DFT results

formula & symmetry & method & remark & low-frequency dielectric constant & experimental value \\
\hline
BeS (beryllium sulfide) & P6$_3$mc & r2SCAN meta-GGA & - & 7.1 & - \\
PdSnS & Pca21 & r2SCAN meta-GGA & - & 32.3 & - \\
Sr3Co2TaO9 & C2 & r2SCAN+U and HSE06 & - & 50.3 & - \\
beta-lead(II) oxide & - & r2SCAN and r2SCAN+rVV10 & - & 75.1 & static permittivity 25.9 (β-PbO massicot, orthorhombic) \\
CuHg2AlTe4 & Pmn21 & r2SCAN and r2SCAN+rVV10 & - & 15.4 & - \\
La2SiO4(CO3) & P-1 & r2SCAN meta-GGA & - & 13.3 & - \\
Nd$_2$O$_2$Se (neodymium oxyselenide) & P$\bar{3}$m1 & r2SCAN meta-GGA & - & 13.7 & - \\
Cu2FeCrO4 & P-3m1 & r2SCAN+U and HSE06 & - & 10.8 & - \\
Ba$_2$BiTaO$_6$ & R$\bar{3}$ & r2SCAN meta-GGA & - & 116.0 & - \\
La$_3$(TeO$_6$)(BO$_3$) & P6$_3$ & r2SCAN meta-GGA & - & 13.7 & - \\
CsNO$_2$ (cesium nitrite) & P3$_1$21 & r2SCAN meta-GGA & - & 6.3 & - \\
Ag(AsF$_6$)F & Pnma & r2SCAN and HSE06 & has imaginary modes & 4.7 & - \\
Ca$_3$SeS$_2$ & P$\bar{3}$m1 & r2SCAN meta-GGA & - & 11.0 & - \\
BaGaAsO & P6$_3$mc & r2SCAN meta-GGA & - & 13.6 & - \\
LiAlCl$_4$ (lithium tetrachloroaluminate) & P2$_1$/c & r2SCAN meta-GGA & - & 5.5 & - \\
Cu$_2$WSe$_4$ (copper tungsten selenide) & P$\bar{4}$2m & r2SCAN and r2SCAN+rVV10 & - & 7.0 & - \\
BaFe$_2$(P$_2$O$_7$)F$_2$ & Pmmn & r2SCAN+U and HSE06 & - & 8.5 & - \\
BaIr$_4$S$_8$ & C2/m & r2SCAN meta-GGA & - & 18.1 & - \\
TbInO3 & P63cm & r2SCAN meta-GGA & - & 12.6 & - \\
Ni(VO)$_2$(PO$_4$)$_2$·4H$_2$O & I4/m & r2SCAN+U and HSE06 & - & 5.8 & - \\
CrCl$_2$ (chromium(II) chloride) & Pnnm & r2SCAN+U and HSE06 & - & 6.5 & - \\
YSeF (yttrium fluoroselenide) & Cmcm & r2SCAN meta-GGA & - & 12.1 & - \\
SrAgSbTe$_3$ & P2$_1$/m & r2SCAN and r2SCAN+rVV10 & - & 45.6 & - \\
KHCO$_3$ (potassium bicarbonate) & P2$_1$/c & r2SCAN and r2SCAN+rVV10 & - & 4.7 & - \\